First-principles data

1. NbTaAsP (Imm2), (010) slab, slab thickness = 10.2 Å: GGA-PBEsol density of electronic states g(E) within roughly 0.2 eV on either side of the Fermi level 0.564 states/eV per atom